Simulation summary

1. 4H-SiC (P63mc), Cd on Si's site, 4H polytype, charge +1, spin 3/2, on the hexagonal site of Si, about C3v symmetry, nucleus: Cd with 4 C at 2.17 to 2.18 Å, part of the defect, 2.17 Å from the atom with the most spin: PBEsol on HSE06 geometries (remark: the isotropic part lacks core polarization) isotropic hyperfine parameter a(¹¹¹Cd) 126 MHz, anisotropic ¹¹¹Cd hyperfine coupling constant b (A∥ = a + 2b) 1.25 MHz